Calculated properties

Calculations on interstitial carbon near the interface between amorphous SiO$_{2}$ and the underlying amorphous InGaZnO$_{4}$ (1.4 Å into the amorphous InGaZnO4 from interface 2, bonded to 1 Ga + 2 O at charge +2, bonded to 2 O + 1 Zn at charge 0) with DFT-HSE06 (remark: one site in one model; shallow levels aren't counted; includes a wider rearrangement of the stack; the defect moves or rebonds away from this site) yield a stable charge state at the VBM of amorphous InGaZnO$_{4}$ of 2 e and a stable charge state at the CBM of amorphous InGaZnO$_{4}$ of 0.00 e.